Calculated properties

HSE06 hybrid DFT run on LaScCu2 [P4/mmm, tetragonal], constrained to the LaScZn2 lattice (remark: without LO-TO splitting) finished: top optical phonon = 164 cm-1
SevenNet-0 (machine-learned potential) run on Sr2ZnCdO2S2 [Cm, monoclinic] finished: volume = 21 Å³/atom
GLLB-SC run on CdZn2STeSe [C2, monoclinic] finished: hole mass (harmonic mean over directions) = 0.293 m_e
DFT-LDA run on ZrTiSi2 [Pmc21, orthorhombic] finished: energy of formation = -0.9 eV/atom
DFT (PBEsol) run on cobalt diboride [Pmmn, orthorhombic] finished: density of states within about 0.2 eV of the Fermi level = 0.641 states/eV per atom
r2SCAN meta-GGA run on Rh10SnPb [C2/m], -2% uniaxial strain along [100] finished: density of states within about 0.4 eV of the Fermi level = 1.168 states/eV per atom, energy relative to the unstrained cell = 3.763 meV/atom, uniaxial stress, positive in tension = -4.105 GPa
r2SCAN meta-GGA run on TiNiCuAl [F-43m, cubic], ε_biax = +1% in the (001) plane (remark: without LO-TO splitting) finished: top optical phonon = 324 cm-1
r2SCAN meta-GGA run on Nb3In [Cmmm] finished: phonon-limited resistivity at 300 K = 26 μΩ cm
vdW-DF-cx run on L12 VPt3, +2% [111] uniaxial strain finished: lowest optical phonon at the zone centre (negative if imaginary) = 105.1 cm⁻¹
optB88-vdW run on Pt2Se3Te [P3m1, trigonal], +2% [1-100] uniaxial strain finished: density of states within about 0.2 eV of the Fermi level = 0.304 states/eV per atom, energy relative to the unstrained cell = 3.040 meV/atom, uniaxial stress, positive in tension = 2.095 GPa
HSE06 hybrid DFT run on Pt5ZnSe [P4/mmm, tetragonal] finished: energy of formation = -0.3 eV/atom
optB86b-vdW run on Hf2InN2 [P2/m] finished: density of states within about 0.4 eV of the Fermi level = 0.301 states/eV per atom
DFT (PBEsol) run on MgB2SiN4 [I-42m, tetragonal] finished: volume = 8 Å³/atom
PET-OMat-S (machine-learned potential) run on Pd2CuAl3 [P4/mmm, tetragonal] finished: elastic constant C44 = 77.95 GPa, Poisson's ratio (Hill average) = 0.349
GFN1-xTB (tight binding) run on Si4Ge3Sn [Cm, monoclinic], ε_biax = -3% in the (001) plane finished: lowest optical phonon at the zone centre (negative if imaginary) = -30.18 cm⁻¹
HISS run on Sc4CB [P2/m, monoclinic], constrained to the Sc4CN lattice finished: density of states within about 0.2 eV of the Fermi level = 0.530 states/eV per atom
HSEsol run on CaLaNiCu [Amm2, orthorhombic], -3% [001] uniaxial strain finished: density of states within about 0.2 eV of the Fermi level = 0.567 states/eV per atom, mean Fermi velocity = 4.200 10⁵ m/s, energy relative to the unstrained cell = 2.023 meV/atom, uniaxial stress, positive in tension = -1.087 GPa
rVV10 run on LuHAt2 [P63/mmc, hexagonal], at 2 GPa (remark: without LO-TO splitting) finished: top optical phonon = 848 cm-1
DFT (PBEsol) run on PbCrF6 [R-3, rhombohedral], constrained to the CaCrF6 lattice finished: mean distance to the nearest neighbour = 1.903 Å, mean distance from the Pb site to its 6 nearest neighbours = 2.441 Å
PET-OMat-S (machine-learned potential) run on Y2Co2SiGe [Imma] finished: bulk modulus = 87 GPa
r2SCAN+rVV10 run on CoFCl [P21/m] (remark: without LO-TO splitting) finished: top optical phonon = 383 cm-1
DFT (PBEsol) run on SrTeSO6 [R3] finished: mean electron mass = 1.13 m_e
optPBE-vdW run on B2Sc3N5 [R3m, rhombohedral] finished: hole mass (harmonic mean over directions) = 6.439 m_e
r2SCAN+rVV10 run on Ag4Cu4BiSb3 [P-43m, cubic] finished: density of states within about 0.4 eV of the Fermi level = 0.360 states/eV per atom
PET-OMat-S (machine-learned potential) run on Sr4Cd [Pm-3m] finished: shear modulus (Hill average) = 6.09 GPa, Young's modulus (Hill average) = 15.85 GPa, elastic constant C11 = 24.66 GPa, elastic constant C12 = 7.68 GPa, elastic constant C44 = 4.86 GPa, Poisson's ratio (Hill average) = 0.302
MACE-MPA-0 (machine-learned potential) run on Ti3NiPd2Ge3 [Amm2, orthorhombic], +4.5% uniaxial deformation along [100], cell otherwise fixed (remark: without LO-TO splitting) finished: top optical phonon = 234 cm-1
rVV10 run on Sn4S3SeTe4 [P3m1, trigonal] finished: volume = 28 Å³/atom
DFT-LDA run on β-silicon carbide, [110]–[001] shear strain: +1.5% finished: energy relative to the unstrained cell = 1.808 meV/atom, shear stress = 3.816 GPa
DFT (PBEsol) run on Ca3YLu2Ir6 [Cmmm] finished: density of states within about 0.4 eV of the Fermi level = 0.409 states/eV per atom, shear modulus (Hill average) = 50.79 GPa, Young's modulus (Hill average) = 132.9 GPa, Poisson's ratio (Hill average) = 0.308, longitudinal speed of sound in a polycrystal = 3.810 km/s, transverse speed of sound in a polycrystal = 2.005 km/s
r2SCAN meta-GGA run on K2AgF3 [Immm, orthorhombic] (remark: doubtful) finished: hole mass (harmonic mean over directions) = 2.252 m_e
DFT-LDA run on CuCdInS3 [Cm, monoclinic] (remark: without LO-TO splitting) finished: top optical phonon = 342 cm-1
r2SCAN meta-GGA run on Mg6InSn [P4/mmm, tetragonal] finished: energy of formation = -0.1 eV/atom